PBE+U gives Cs2VW5O18 [Cmmm] a highest spin moment of any atom of 0.960 μB.